DFT results

Crystal & Symmetry & Theory & Remark & Energy of mixing from Sc3ZnO and Sc3ZnC in the Pm-3m structure [meV/atom] \\
\hline
Sc$_{6}$Zn$_{2}$CO & Fm$\bar{3}$m & MS0 & doubtful: the cell and its end members may not have kept one structure & -45.83 \\